First-principles data

When KBrO₃ (potassium bromate) (space group R3m, no. 160) is calculated with r2SCAN (remark: without LO-TO splitting), the highest optical phonon frequency at Γ is 801 cm^-1.
When Li4ZnN2 (space group R-3m) is calculated with strained cells' levels (r2SCAN, without spin-orbit coupling), the hole deformation potential is 2.2 eV.
When LiSrBr3 (space group R3c) is calculated with r2SCAN, the ρ is 3.69 g cm⁻³, the energy relative to competing phases is 34 meV atom⁻¹ and the cohesive energy is 3.59 eV/atom.
When RbGeBrCl₂ (space group Pna2₁, no. 33) is calculated with HSE06, the calculated band gap is 3.83 eV.
When GeOsS (space group Pmn21) is calculated with PBEsol, harmonic, the minimum PBEsol ω_opt at Γ (< 0 if imaginary) is 112 cm^-1, the highest Γ-point phonon frequency without LO-TO splitting (PBEsol) is 455 cm^-1, the lowest phonon frequency at cell-doubling q-points (PBEsol, negative if imaginary) is 77 cm^-1, the PBEsol frequency of the most unstable phonon mode (negative, or 0 if no mode is unstable) is 0 cm^-1, the maximum lattice vibrational frequency at the PBEsol level is 461 cm^-1 and the centroid of the PBEsol phonon density of states is 241 cm^-1.
When strontium copper phosphide (SrCu₂P₄) (space group I4/mmm, no. 139) is calculated with PBE, the ρ is 4.26 g cm⁻³, the energy relative to competing phases is 79 meV atom⁻¹, the cohesive energy is 3.62 eV/atom and the D(EF) is 0.28 per eV per atom.
We ran a learned potential on rhenium beryllium aluminum silicide (Re₃BeAlSi₄) (space group Imm2, no. 44) (pair: Be Si) and found that its lowest antisite-pair formation energy from a machine-learning interatomic potential is -0.01 eV and its ΔE of the lowest-energy competing ordering in a small cell (machine-learning potential) is -19 meV atom⁻¹.
When W2ReAlSi5 (space group I4mm) is calculated with r2SCAN, the ΔEf is -0.37 eV/atom.
When ordered LiMg₀.₅Zn₀.₅ (space group F4̄3m, no. 216) is calculated with PBEsol, the phonon-limited resistivity along the most conductive direction at 300 K is 9.13 μΩ·cm, the resistivity anisotropy ρ_max/ρ_min is 1.00, the Ziman resistivity ρe-ph at T = 77 K is 1.39 μΩ·cm, the temperature coefficient of the phonon-limited resistivity at 300 K is 0.37 % per K, the τ_Drude(300 K) is 10.6 fs and the ħω_p (PBEsol) is 7.11 eV.
We ran r2SCAN on CaAlSiN3 (space group Cc) and found that its cell volume per atom is 11.5 Å3/atom.
We ran r2SCAN+rVV10 on lithium cadmium bromide (Li₂CdBr₄) (space group Pmn2₁, no. 31) and found that its ρ is 3.77 g cm⁻³, its energy relative to competing phases is 49 meV atom⁻¹ and its cohesive energy is 2.89 eV/atom.
We ran AMSET in r2SCAN with spin-orbit coupling on LiSbTe₂ (space group R3̄m, no. 166) (temperature: 600, carriers: holes, doping: 19) and found that its AMSET thermopower at 600 K for 10¹⁹ cm⁻³ hole doping is 439 uV/K.
We ran r2SCAN on LiPtAl (space group F-43m) and found that its ΔEf is -0.66 eV/atom.
When BiMgO2Br (space group Cmcm) is calculated with HSE06, the total magnetic moment per atom is 0.00 μ_B/atom.
When lithium scandium selenide (LiScSe₂) (space group R3̄m, no. 166) is calculated with r2SCAN, of the electrons alone, at long wavelengths, the double refraction is 0.385 and the real part of the refractive index is 2.678.
We ran PBEsol with the coupling to phonons on the Pd-Au-Pb compound PdAuPb₂ (space group P3̄m1, no. 164) and found that its Sommerfeld coefficient is 7.44 mJ/(mol K²).